When Se substituting for S in TiS [P63/mmc] (6.25% Se) is calculated with r2SCAN, the density of electronic states g(E) within roughly 0.4 eV on either side of the Fermi level is 0.619 states/eV per atom.
We ran HSE06+D3(BJ) on a sheet of ZrNa<sub>2</sub>Cl<sub>6</sub> [R-3, #148] (1L nanosheet) (remark: doubtful: it includes the strain energy of another functional's geometry) and found that its formation energy from the elements is -2.01 eV atom⁻¹.
When In<sub>3</sub>PSb<sub>2</sub> [Cm, #8] is calculated with MACE-MPA-0 (machine-learned potential), the bulk modulus K is 45 GPa.
We ran r2SCAN+D3(BJ) on Sn at the In position (4-fold site) in ordered In<sub>1.5</sub>Al<sub>0.5</sub>Se<sub>3</sub> [Cm, #8] (1/12 substitution) (remark: doubtful) and found that its net μ<sub>spin</sub> per cell is 0.372 Bohr magnetons and its largest on-site spin moment is 0.058 Bohr magnetons.
When a neutral W-on-Mn antisite in WCrMn4 [F-43m] (24-atom cell) is calculated with r2SCAN (remark: doubtful), the density of electronic states g(E) within roughly 0.4 eV on either side of the Fermi level is 1.003 states/eV per atom, the spin polarization ratio near the Fermi energy is 16.20 %, the net μ<sub>spin</sub> per cell is 20.35 Bohr magnetons and the largest on-site spin moment is 2.344 Bohr magnetons.
We ran PET-OMat-S+D3(BJ) (machine-learned potential) on a K<sub>5</sub>HBr<sub>4</sub>(100) slab [I4/mmm, #139] (slab thickness = 9.2 Å) and found that its surface energy σ is 0.29 J m⁻².
We ran r2SCAN+SOC on SnCuAu<sub>4</sub>Mg<sub>2</sub> [R-3m, #166] and found that its density of electronic states g(E) within roughly 0.2 eV on either side of the Fermi level is 0.279 states/eV per atom.
We ran r2SCAN+rVV10 on Ru at the vanadium position in trirutile VTa<sub>2</sub>O<sub>6</sub> (1/4 substitution) (remark: not the ground state) and found that its net μ<sub>spin</sub> per cell is 9 Bohr magnetons and its largest on-site spin moment is 2.193 Bohr magnetons.